Computed values

Compound, Symmetry, Functional, Remark, Enthalpy of mixing ΔH_mix from the C2/m end members Mg5ZnO6 and Cd5ZnO6 [meV/atom]
monoclinic Cd2Mg3O6Zn, "C2/m, No. 12", AM05, doubtful: it includes the strain energy of another functional's geometry, 45.47